Calculated properties

At the RPBE//rev-vdW-DF2 level, cyclo[CCH(O)CH2CH2CCHCH2CH2](ads) + O(ads) → cyclo[CCH(O)CH2CH2CCHCH2CH](ads) + OH(ads) on Rh(111) (remark: not checked against measurements) shows a ΔE_rxn (species adsorbed separately) of -0.03 eV. At the r²SCAN+rVV10//rev-vdW-DF2 level, the AlH3Br + TiBr3 → TiHBr3 + AlH2Br reaction with all species adsorbed on Al-terminated Al3Ti(110) (remark: this method puts whole depositions too far uphill; may include the slab's own magnetism; the program warned about an electronic state) shows a ΔE_rxn (species adsorbed separately) of -0.35 eV. According to r²SCAN+rVV10, the reaction OMe* + H* → MeOH (ligand's removal by adsorbed hydrogen; following MeOH → OMe* + H*) on bare Mo(110) surface (1.12 nm² cell) (remark: not checked against measurements) has a ΔE_rxn (separated products) of 2.67 eV, an E_rxn, adsorbed final state, no desorption of 1.71 eV and a desorption energy of the gaseous product of 0.96 eV. According to r²SCAN on r²SCAN+rVV10 geometries, the reaction Si-N + H2O → Si-OH + H-N of one molecule with one Si-N bond in non-crystalline SiBCN with 8 atom % H (represented by Si28B24N54C8H10) (lowest found in a search over such bonds) (remark: the same calculation in r2SCAN+rVV10 missed its lab check on reaction energies; the glass is a bond-switching model; this glass's gap and easiest reactions may be those of defects) has an energy change on reaction, starting from the free gas and the gas-free glass (negative when favoured) of -3.02 eV. At the ωB97M-V//r²SCAN+rVV10 level, the reaction [C2H5O]* + Ru(EtCp)2 → EtCp* + [C2H5O]Ru(EtCp) (Ru(EtCp)2 = bis(ethylcyclopentadienyl)ruthenium) at a full inhibitor layer of ethanol (bound by EtOH + OH* → C2H5O* + H2O; 5.4 per nm²), less one molecule per cell, on amorphous Al2O3 with 7.2 OH per nm² (1.11 nm² cell) (remark: not checked against measurements; one patch of a glass that a learned potential made; the slab has a lower form) shows a reaction energy from the separated reactants to the separated products of 3.91 eV. At the optB88-vdW//r²SCAN+rVV10 level, the reaction N-H* + Ru(tmm)(CO)3 → N-Ru(CO)3(tmm·H)* (Ru(tmm)(CO)3 = tricarbonyl(trimethylenemethane)ruthenium) on amorphous Si2N2O surface terminated with 1.7 NH2, 3.4 OH and 3.4 NH groups per nm² (1.18 nm² cell) (remark: not checked against measurements; its edge-sharing tetrahedra may be unusually reactive; one patch of a glass that a learned potential made; the slab has a lower form) shows a reaction energy with the products still adsorbed, referenced to the separated reactants of 0.04 eV. At the optB88-vdW//r²SCAN+rVV10 level, the reaction [C3H8N]* + Hf(NMe2)4 → NMe2* + [C3H8N]Hf(NMe2)3* (Hf(NMe2)4 = tetrakis(dimethylamido)hafnium) at a full inhibitor layer of trimethylamine (bound by NMe3 → C3H8N* + ½ H2; 3.4 per nm²), less one molecule per cell, on bare W(110) surface (1.48 nm² cell) (remark: not checked against measurements) shows a reaction energy with the products still adsorbed, referenced to the separated reactants of -0.08 eV. At the optB88-vdW//rev-vdW-DF2 level, I atom transfer from adsorbed SiClI2 to the Si-terminated TaSi2(10-12) surface, leaving SiClI* (remark: not checked against measurements; the surface itself rearranges) shows a ΔE_rxn (species adsorbed separately) of -0.35 eV. According to RPBE//rev-vdW-DF2, Ir(CH2CHCH2)(CO)3(ads) → Ir(CH2CHCH2)(CO)2(ads) + CO(ads) on IrSi(011) with Si termination, axes b < a < c (remark: this method puts whole depositions too far uphill) has a ΔE_rxn (species adsorbed separately) of -0.72 eV. According to RPBE//rev-vdW-DF2, the step c-[C(CH2)CHCHCHCH](ad) → c-[C(CH)CHCHCHCH](ad) + H(ad) on the Si-terminated (011) facet of PtSi (b < a < c) (remark: not checked against measurements) has a ΔE_rxn (species adsorbed separately) of 0.42 eV. According to optB88-vdW//rev-vdW-DF2, AlF2I(ads) → AlFI(ads) + F(ads) on RhAl(110) with mixed Al/Rh termination (remark: this method puts whole depositions too far uphill; a pose with a barely broken bond is lower) has a ΔE_rxn (species adsorbed separately) of 0.46 eV. At the PBE0-D3(BJ) on r²SCAN+rVV10 geometries level, the reaction Y-O + HF → Y-F + H-O of one molecule with one Y-O bond in Y2Si2O7 in non-crystalline form (at one 2.44 Å bond picked as typical, with the attacked Y bonded to 7 O, and the leaving O to 1 Si and 2 Y at angles of 102° and 136° to the bond) (remark: the same calculation in r2SCAN+rVV10 missed its lab check on reaction energies; a learned potential made the glass; other bonds change too; the search is unsure in glasses with a metal; the molecule falls apart with no barrier) shows an energy change on reaction, starting from the free gas and the gas-free glass (negative when favoured) of -0.60 eV. According to RPBE//r²SCAN+rVV10, the etch step ClF3(g) → Cl (on 1 Co and 1 Si) + 3 F (each on 1 Si) (ClF3 breaking its Cl-F bond) on adsorbate-free CoSi2(111) slab with a Si–Co–Si surface trilayer (1.10 nm² cell) (remark: not checked against measurements; other bonds change too) has a reaction energy ΔEr from the isolated reactants to the product of -9.97 eV. According to r²SCAN on r²SCAN+rVV10 geometries, the reaction Si-O + HF → Si-F + H-O of one molecule with one Si-O bond in fluorosilicate glass (SiOF) with 7% F (modelled as Si36F8O68) (at one 1.62 Å bond picked as typical, with the attacked Si bonded to 4 O, and the leaving O to 2 Si at an angle of 150° to the bond) (remark: the same calculation in r2SCAN+rVV10 missed its lab check on reaction energies; the glass is a bond-switching model) has an energy change on reaction, starting from the free gas and the gas-free glass (negative when favoured) of -0.01 eV. According to RPBE//r²SCAN+rVV10, the reaction Ge2H5* → GeH* + GeH4(g) (elimination from an adsorbed fragment; the group's GeH3 leaves with one of its own H atoms) at two bonded surface atoms (Si-Ge2H5 and Si-H) on H-covered Si(110) surface, apart from the reacting sites (1.25 nm² cell) (remark: not checked against measurements) has a ΔE_rxn (separated products) of 1.15 eV, an E_rxn, adsorbed final state, no desorption of 1.21 eV and a desorption energy of the gaseous product of -0.06 eV. At the HSE06-D3(BJ)//r²SCAN+rVV10 level, the reaction O-H* + Mo(NMe2)4 → O-Mo(NMe2)3* + HNMe2 (first ligand exchange) on α-cristobalite SiO2(101) with 4.9 Q3 silanols (single Si-OH) per nm² (1.63 nm² cell) (remark: not checked against measurements; a structure isn't fully relaxed) shows a reaction energy from separated reactants to separated products of -0.67 eV. According to rev-vdW-DF2, the reaction RuO(hfac)* → RuO* + hfac* on Ru(0001) (hfac: hexafluoroacetylacetonate) (remark: this method puts whole depositions too far uphill) has a ΔE_rxn (species adsorbed separately) of 0.11 eV. At the r²SCAN+rVV10//rev-vdW-DF2 level, H atom transfer from adsorbed SiH3CH3 to the Si-terminated NiSi2(111) surface, leaving SiH2CH3* (remark: not checked against measurements) shows a ΔE_rxn (species adsorbed separately) of -0.98 eV. At the optB88-vdW//rev-vdW-DF2 level, the reaction (EtCp)* → cyclo[C(CHCH3)CHCHCHCH]* + H* on Al/Ir-terminated IrAl(110) (remark: not checked against measurements) shows a ΔE_rxn (species adsorbed separately) of -0.30 eV. According to RPBE//rev-vdW-DF2, the dissociation of Al(N(CH3)2)2I* into Al(N(CH3)2)I* and N(CH3)2* on Al-terminated γ-TiAl(110) (remark: this method puts whole depositions too far uphill) has a ΔE_rxn (species adsorbed separately) of -0.09 eV. According to RPBE//r²SCAN+rVV10, the reaction Cl* + H* → HCl(g) (recombinative desorption) at neighbouring atoms of two dimers in one row (Si-Cl and Si-H) on otherwise clean Si(001)-2×1 with one As atom at the nearest like top-layer site not bonded to the site (2.36 nm² cell) (remark: not checked against measurements) has a ΔE_rxn (separated products) of 2.12 eV. At the RPBE//rev-vdW-DF2 level, the CHNH2* → NH2* + CH* step on ruthenium/silicon-terminated CsCl-type RuSi(110) (remark: not checked against measurements) shows a ΔE_rxn (species adsorbed separately) of 0.34 eV. At the r²SCAN+rVV10//rev-vdW-DF2 level, the reaction HCOOH* → CHOH* + O* on Cu(111) (remark: not checked against measurements) shows a ΔE_rxn (species adsorbed separately) of 1.42 eV. According to optB88-vdW//rev-vdW-DF2, the reaction Ti(CH3CH(CH3)O)4* → Ti(CH3CH(CH3)O)3* + CH3CH(CH3)O* on Si-terminated C49-TiSi2(021) (axes a < c < b) (remark: this method puts whole depositions too far uphill) has a ΔE_rxn (species adsorbed separately) of -0.66 eV.